First-principles data

Calculations on a Pb substitutional on In (Pb_In) (site 1 of 2) in In3Te4 (R-3m) (substituted fraction x = 1/12) with r2SCAN+D3(BJ) yield a density of states within about 0.4 eV of the Fermi level of 0.208 states/eV per atom.
Calculations on IrAl3 (P42/mnm) with v2-sregTM yield a density of states within about 0.4 eV of the Fermi level of 0.151 states/eV per atom.
Calculations on a neutral Sc vacancy defect (Vac_Sc) in Cr4ScTa (F-43m) (simulation box of 24 atoms) with mBEEF yield a density of states within about 0.4 eV of the Fermi level of 0.998 states/eV per atom.
With DFT (r2SCAN), we obtain for NiPPt5 (P4/mmm) (remark: not the ground state; doubtful) a density of states within about 0.4 eV of the Fermi level of 1.076 states/eV per atom.
With HISS, we obtain for GaMgZn (C2/m) a density of states within about 0.4 eV of the Fermi level of 0.248 states/eV per atom.
With OFR2, we obtain for NiAs-type PdTe a density of states within about 0.4 eV of the Fermi level of 0.541 states/eV per atom.
With HSE12s+SOC, we obtain for Sb substituting for S (site 2 of 7) in Ta3WS7Se (Cm) (1 in 21) a density of states within about 0.4 eV of the Fermi level of 0.388 states/eV per atom.
Calculations on a Mo substitutional on Ta (Mo_Ta) (site 2 of 2) in NbRu6Ta2Ti3 (P4mm) (substituted fraction x = 1/4) with DFT (r2SCAN) yield a density of states within about 0.4 eV of the Fermi level of 0.762 states/eV per atom.
Calculations on a Ca substitutional on Mg (Ca_Mg) (site 2 of 2) in Mg3O2Sc9 (P-3m1) (substituted fraction x = 1/6) with hybrid DFT (HSE06) yield a density of states within about 0.4 eV of the Fermi level of 0.717 states/eV per atom.
With DFT (LDA), we obtain for a neutral Ca-on-Cu antisite (Ca_Cu) (4-fold site) in Ca2Cu3Ge4Zn (P-4m2) (simulation box of 30 atoms) a density of states within about 0.4 eV of the Fermi level of 0.327 states/eV per atom.
With DFT-PBEsol, we obtain for a neutral Zr vacancy defect (Vac_Zr) in AsLaZr (P4/nmm) (simulation box of 24 atoms) a density of states within about 0.4 eV of the Fermi level of 0.998 states/eV per atom.
Calculations on an In substitutional on Bi (In_Bi) in BiGa5Sr5 (P-6m2) (substituted fraction x = 1/4) with DFT-PBEsol yield a density of states within about 0.4 eV of the Fermi level of 0.340 states/eV per atom.